DFT results

With ωB97M-V//r2SCAN+rVV10, we obtain for Mo(CO)6 adsorbed on hydroxylated wurtzite ZnO(10-10), with 3.0 terminal OH, 3.0 bridging OH and 3.0 H2O per nm² (coverage 0.75 per nm², intact) (remark: not checked against measurements) an adsorption energy (negative if bound) of -0.57 eV.
With r2SCAN with half a core hole, we obtain for the mean spectrum of 8 random O atoms in glassy InGaZnO<sub>4</sub> (defect-free, quenched sample 4, 1 eV broadening, energy scale calibrated to ZnO's measured peak) (remark: not checked against measurements; a learned potential made the glass) an O K-edge XANES peak height (absolute cross section, peak 1 of 2) of 0.93 Mb and a σ<sub>abs</sub> at O K-edge peak 2 of 2 of 0.99 Mb.
Calculations on an Al atom (bonded to 3 O at 1.72 to 1.77 Å and 1 N at 1.87 Å; bonded to the added N; 0.5 Å into the amorphous Al2O3 from the interface) at an O vacancy with added N (charge +1; 0.1 Å into the amorphous InGaZnO4 from the interface) in a stack of amorphous Al2O3 on amorphous InGaZnO4 with HSE06 ΔSCF (remark: atoms' shifts narrowly missed their lab check; one small model of the interface; includes a wider rearrangement of the stack; the frozen core made Al's shifts 12% off in test molecules) yield a ΔBE(Al 2p) vs. the interior mean of defect-free amorphous Al<sub>2</sub>O<sub>3</sub> of 0.42 eV.
Calculations on Al at the Σ5 (210)[001] symmetric tilt grain boundary in fcc Rh (substituting on the most open Rh site, one solute atom per 0.81 nm²) with r²SCAN (remark: this method missed its lab check) yield an E<sub>seg</sub> relative to a substitutional site in bulk Rh (negative if bound) of 0.20 eV.
Calculations on a substitutional copper impurity at the hafnium site (Cu<sub>Hf</sub>) in monoclinic HfO<sub>2</sub> (net spin 1 μB at charge -2 and 0 μB at charge -3) with r²SCAN yield a ΔQ (-2/-3) of 2.64 amu^½ Å and a largest single-atom relaxation between charge states -2 and -3 of 0.27 Å.
Calculations on Ce-doped t-Hf<sub>0.5</sub>Zr<sub>0.5</sub>O<sub>2</sub> (P42/nmc, 12.5% Ce on cation sites) (clamped to the polar phase's (111) plane at -2% biaxial strain, in its own lowest orientation, one quasi-random Hf14Zr14Ce4O64 cell) with r²SCAN (remark: not checked against measurements; the tetragonal cell is distorted, and is tetragonal only on average) yield a smallest of the three pseudocubic lattice parameters of 5.145 Å, an intermediate pseudocubic lattice parameter of 5.155 Å and a largest of the three pseudocubic cell lengths of 5.300 Å.
Calculations on GaN (P63mc) with Mg on 2.08% of the Ga sites (9.2×10²⁰ cm⁻³) (periodic array of neutral dopants, at the undoped r2SCAN lattice, no spin-orbit coupling) with HSE06 on r2SCAN geometries (remark: this method missed its lab check) yield an absorption-edge blueshift of 0.222 eV, an optical effective mass of the valence-band holes of 1.37 mₑ and an unscreened Drude plasma energy of 0.959 eV.
Calculations on an ordered monolayer of the aminosilane C22H49NSi (O-H* + R-SiMe2(NMe2) → O-SiMe2R* + HNMe2, R = octadecyl) on SiO<sub>2</sub>(101) (α-cristobalite, 4.9 single Si-OH/nm²) (2.45 molecules per nm², 2 per cell) with r2SCAN+rVV10 on rev-vdW-DF2 geometries (remark: this kind of calculation missed its lab check; such changes were mostly too negative) yield a Φ<sub>coated</sub> − Φ<sub>uncoated</sub> (step in E<sub>vac</sub> at zero band bending) of -0.63 eV.
Calculations on V_O defect in amorphous In-Ga-Zn oxide, In/Ga/Zn = 3/1/1 (mean over 3 sites with 3 In + 1 Zn around the O site) with HSE (remark: a learned potential made the glass; not checked against measurements) yield a lowest single-hop barrier, charge +2, vacancy moving of 0.57 eV.
With PBEsol (partly with r2SCAN force constants) + T-matrix and Boltzmann transport, we obtain for a sodium interstitial defect (Na<sub>i</sub>) in zinc blende Ge<sub>0.5</sub>Si<sub>0.5</sub> (space group F-43m) (ordered model, charge +1, no free-carrier scattering, 1e20 defects/cm³) (remark: the same calculation in r2SCAN missed its lab check on dopants that give free carriers; the real, disordered material conducts heat much less well) a suppression of the phonon thermal conductivity at 300 K of 32 % and a Δ(1/κ) at 300 K of 4.3 m K/kW.
With ωB97X-D3(BJ), we obtain for gaseous Pt(MeCp)Me⁻ (doublet, rearranged, anion of: methyl(methylcyclopentadienyl)platinum) a Hirshfeld charge on Pt of 0.03 e and an unpaired spin population on platinum from Hirshfeld analysis of 0.69.
Calculations on substitutional Cl on the O site in amorphous Ga-Zn-O (Ga:Zn = 1:1) (at an O site originally bonded to Ga at 1.83 Å, Ga at 1.84 Å, Zn at 1.98 Å, Fermi level at the conduction band minimum, against ½Cl2 and ½O2) with HSE (remark: a learned potential made the glass; not checked against measurements; one site in one model) yield a formation energy in charge state +1 of 3.02 eV.